compound  symmetry  case  functional  result
Pm2YSi2  P4/mbm  -  r2SCAN  K_0 75 GPa
PtS (112) [P4₂/mmc]/Si (100) [Fd3̄m] heterojunction, lattice match 3  -  -  r2SCAN+rVV10 with HSE06 band edges  band offset VBM(PtS) − VBM(Si) -0.0680 eV; band offset CBM(PtS) − CBM(Si) 0.383 eV
Fm-3m TiN(100) on Ibam SiS2(110)  -  -  r2SCAN+rVV10  minimum atom–atom distance between film and substrate 2.69 angstrom; interface dipole -0.451 eV
Y₂Mo₃Si₄  P2₁/c  (100) face  r2SCAN  work function φ 4.1 eV